First-principles data

crystal & symmetry & method & remark & ΔE$_{mix}$ vs. Pm$\bar{3}$m Fe$_{3}$GaN and Pm$\bar{3}$m Ni$_{3}$GaN [meV/atom] \\
\hline
GaNiFe$_{2}$N & No. 123 & LDA & doubtful: it includes the strain energy of another functional's geometry & 63.49 \\